Simulation summary

* SrLaNaSSe2 (Cmcm, No. 63): GGA-PBEsol harmonic mean of the directional hole effective masses 0.849 m_0, shear modulus (VRH average) 17.00 GPa, E_Hill 44.92 GPa, Poisson's ratio ν_H in the Hill approximation 0.321, isotropic aggregate V_P 3.747 km s⁻¹
* VMo2TaS8 (Pmm2): HSE06+D3(BJ) average volume per atom 16.8 Å³/atom